Calculated properties

| Compound | Case | Functional | Remark | Average length of the stretching bonds [Å] |
|---|---|---|---|---|
| Si (001) (2×1 phase, H-capped elsewhere) | band of the Ge-H stretch of GeH bonded to Ge and two Si (one mode per cell) at the reacting site after the step SiH3CH3(g) → SiH2CH3* + H* (at the two atoms of one dimer (bare Ge and bare Ge)), 2.4 nm² cell | DFT (PBEsol) | the product may have lower forms | 1.547 |
| β-Si₃N₄(0001) with 6.0 NH₂/nm² and 6.0 NH/nm² | band of the antisymmetric Si-N stretch of NH bonded to two Si (one mode per cell) at the reacting site after the step N-H* + SiMe3Cl → N-SiMe2Cl* + CH4, 1.5 nm² cell | rev-vdW-DF2 | the product may have lower forms | 1.718 |
| a-SiO₂ terminated by OH at an areal density of 4.1 nm⁻² | band of the symmetric C-H stretch of CH3 bonded to N (2 modes per cell) at the reacting site before the step O-H* + O-SiMe2(NMe2)* → (O)2SiMe2* + HNMe2 (earlier: SiMe2(NMe2)2 binds at O-H and loses NMe2 as HNMe2), 1.5 nm² cell | DFT (PBEsol) | one small patch, and a learned potential made the glass | 1.108 |